Computed values

[SG4] Ta3Mo8 (C2/m) (remark: doubtful: it includes the strain energy of another functional's geometry): energy of formation = -0.1 eV/atom
[r2SCAN+rVV10] BiAsSe3 (R3m): energy of formation = -0.2 eV/atom
[hybrid DFT (HSE06)] KCa2BiO5 (Immm): energy of formation = -1.9 eV/atom
[DFT (LDA)] CaMgYZn (P4mm) (remark: doubtful: it includes the strain energy of another functional's geometry): energy of formation = -0.2 eV/atom
[hybrid DFT (HSE06)] Au2Ag3Pd5Sn2 (Cm): energy of formation = -0.3 eV/atom
[rVV10] ordered In0.25Ga0.75Se0.75S0.25 (Pm), free-standing 2D crystal, thickness 1 layer: energy of formation = -0.5 eV/atom
[PET-OMat-S (machine-learned potential)] Ti4CoBi2 (I4/mcm): energy of formation = -0.3 eV/atom
[PET-OMAD-S (machine-learned potential)] SrCaMgAsSb (Cmc21): energy of formation = -1.0 eV/atom
[PET-OMat-S (machine-learned potential)] Ag2Cu5 (I4/mmm): energy of formation = 0.1 eV/atom
[DFT (r2SCAN)] ordered W0.4Mo0.6S1.8Se0.2 (Cm) (remark: doubtful: it includes the strain energy of another functional's geometry): energy of formation = -0.9 eV/atom
[DFT (PBEsol)] Hf4MnRh3 (P4/mmm): energy of formation = -0.7 eV/atom
[MS-PBEl] Mg5In4Al (P4/mmm) (remark: doubtful: it includes the strain energy of another functional's geometry): energy of formation = -0.1 eV/atom
[PET-OMAD-S (machine-learned potential)] La2RhAl4Ge2 (I4/mmm): energy of formation = -0.8 eV/atom
[DFT (PBEsol)] IrNi2 (I4/mmm): energy of formation = 0.1 eV/atom
[r2SCAN+D3(BJ)] NiI3 (R-3): energy of formation = -0.4 eV/atom
[AM05] MnV4PtC2 (Immm) (remark: doubtful: it includes the strain energy of another functional's geometry): energy of formation = -0.5 eV/atom
[rSCAN] ZnGeSbP (I212121) (remark: doubtful: it includes the strain energy of another functional's geometry): energy of formation = -0.1 eV/atom
[GAM] CaZr4Zn5 (P4/mmm) (remark: doubtful: it includes the strain energy of another functional's geometry): energy of formation = -0.1 eV/atom
[PET-OMat-S (machine-learned potential)] Sc6Mn3Al2GaC3 (C2/m): energy of formation = -0.5 eV/atom
[RPA@r2SCAN] magnesium aluminium oxide spinel (Fd-3m): energy of formation = -3.4 eV/atom; vs measured: formation enthalpy -2288 kJ/mol (spinel, 298 K)
[PET-OMat-S (machine-learned potential)] Sc2Mo2C3 (C2/m): energy of formation = -0.5 eV/atom
[PET-MAD-S 1.6 (machine-learned potential)] In2Ga2BAs5 (R3m): energy of formation = -0.2 eV/atom
[MACE-MPA-0 (machine-learned potential)] Co7Pt6 (R-3m): energy of formation = 0.0 eV/atom
[DFT (r2SCAN)] CrMo2CN2 (P-6m2): energy of formation = -0.4 eV/atom
[SOGGA] La2S2Po (P-3m1): energy of formation = -1.9 eV/atom
[MS0] Hf2InB2 (Cmmm) (remark: doubtful: it includes the strain energy of another functional's geometry): energy of formation = -0.6 eV/atom
[PBEsol+D3(BJ)] CaCu4Zn4 (I4/m) (remark: doubtful: it includes the strain energy of another functional's geometry): energy of formation = 0.0 eV/atom
[r2SCAN+D3(BJ)] Hf2TiTe9 (P-1): energy of formation = -0.7 eV/atom
[DFT (PBEsol)] Co2Pd3Si10 (Immm): energy of formation = -0.4 eV/atom
[SCAN+rVV10] BaYPd2Ga2 (P-3m1) (remark: doubtful: it includes the strain energy of another functional's geometry): energy of formation = -0.9 eV/atom
[DFT (r2SCAN)] magnesium ditelluride (Pnnm): energy of formation = -0.7 eV/atom
[MACE-MPA-0 (machine-learned potential)] TiNb2Co4Ge4 (Imm2): energy of formation = -0.4 eV/atom